Computed values

| Formula | Case | Theory | Remark | Result |
|---|---|---|---|---|
| amorphous In-Zn mixed oxide with a molar In-to-Zn ratio of 1:2 | Zn atom (bonded to 4 O at 1.90 to 1.99 Å), defect-free quenched configuration #1 | LAK on r2SCAN geometries | such values missed their lab check; a learned potential made the glass | quadrupole coupling C_Q of ⁶⁷Zn -18.4 MHz |
| amorphous InGaZnO_x (In/Ga/Zn molar ratio 2/1/2) | Zn atom (bonded to 6 O; to 5 O without the defect; 3.66 Å from the defect) at an O vacancy (charge 0; the missing O was bonded to 1 In and 2 Ga; nearest metals Ga at 1.2 Å, In at 1.9 Å, Ga at 2.1 Å, Ga at 3.3 Å and Zn at 3.4 Å) | LAK on r2SCAN geometries | such values missed their lab check; a learned potential made the glass; it may ionize in a larger cell | quadrupole coupling C_Q of ⁶⁷Zn 17.7 MHz |
| amorphous InGaZnO_x (In/Ga/Zn molar ratio 1/1/2) | Zn atom (bonded to 4 O at 1.95 to 2.00 Å), defect-free quenched configuration #6 | r²SCAN | such values missed their lab check; a learned potential made the glass | quadrupole coupling C_Q of ⁶⁷Zn -5.8 MHz; field-gradient asymmetry η 0.73 |
| amorphous In-Ga-Zn oxide (In:Ga:Zn = 1:2:1) | Zn atom (bonded to 4 O; to 5 O without the defect; 2.57 Å from the defect) at an O vacancy (charge 0; the missing O was bonded to 1 In, 2 Ga and 1 Zn; nearest metals Ga at 1.6 Å, In at 1.7 Å, Ga at 2.5 Å, Zn at 2.6 Å and In at 3.8 Å) | r²SCAN | such values missed their lab check; a learned potential made the glass; the sign means little, as η is near 1 | quadrupole coupling C_Q of ⁶⁷Zn 13.4 MHz; field-gradient asymmetry η 0.98 |